Cd3Be5S4Se4 [P3m1], at 12 GPa; PBEsol; cell volume per atom: 17 Å³/atom
HfRhIn5 [P4/mmm], at 1 GPa; PBEsol; electronic density of states near the Fermi level (within about 0.2 eV): 0.411 states/eV per atom
YPd5Al2 [I4/mmm]; PBEsol; ΔHf: -1.0 eV/atom
Ga2Al2NAs3 [P-4m2], (001) in-plane biaxial strain of +2.25%; HSE06; calculated electronic band gap: 1.4 eV